First-principles data

[r2SCAN] Au2BaO4(110) [I41/a], outermost layer half a layer of Au, subsurface O, from the bulk band edges: ionization potential (IP) = 5.43 eV
[r2SCAN] Hf5N2 [C2/c], neutral vacant N site, N-rich regime: unrelaxed E_form = 4.09 eV
[r2SCAN] GePd2Sr2(010) [Fdd2], outermost layer Ge, subsurface Sr: work function φ = 3.09 eV
[HSE06] monoclinic hafnium oxide [P21/c], pair made of H at an interstitial site and substitutional Sc on the Hf site: metastable double acceptor level (2-/-) above E_v = 3.04 eV, metastable double acceptor level (2-/-) below E_c = 2.64 eV
[r²SCAN with HSE06 band edges] As7Ga8P [F-43m], P on the Ga site, crystallographic site 16e, x/a = 0.13, y/b = 0.13, z/c = 0.13 (remark: further charges may be stable): double donor level (+/2+) above E_v = 0.54 eV, double donor level (+/2+) below E_c = 0.95 eV, donor level (0/+) above E_v = 0.85 eV, donor level (0/+) below E_c = 0.64 eV
[HSE06] lithium orthoniobate [I-43m], O self-interstitial: photoluminescence linewidth at room temperature for recombination of a conduction-band electron with the defect in charge state +1 = 0.95 eV
[HSE06] Br3Li6N [Ibca], N on the Br site, crystallographic site 8e, x/a = 0, y/b = 0.25, z/c = 0.14 (remark: further charges may be stable): acceptor level (-/0) above E_v = 0.80 eV, acceptor level (-/0) below E_c = 2.68 eV, double acceptor level (2-/-) above E_v = 2.39 eV, double acceptor level (2-/-) below E_c = 1.10 eV
[HSE06] LiGdCl4 [I41/a], (001) surface, ending in 2 Cl over LiGd, from the bulk band edges: ionization potential (IP) = 8.96 eV